1. InVTe3 (P2_1/m): r²SCAN+rVV10 (remark: the magnetic order is undecided) maximum local magnetic moment 2.51 Bohr magnetons, magnetization 0.17 T, magnitude of the spin polarization at the Fermi level 79 %, E(lowest non-FM order) − E(FM) 2 meV per magnetic atom
2. LiCd2GaTe4 (I-42m): HSE06 theoretical E_g^dir 2.17 eV
3. Er2LuC2 (I4_1/amd): r²SCAN average volume per atom 19 Å³/atom
4. Fe4O5 (Cmcm): r²SCAN+U net magnetization μ₀M with unconstrained spin directions 0.00 T, m_net per magnetic atom (spins free to rotate) 0.00 Bohr magnetons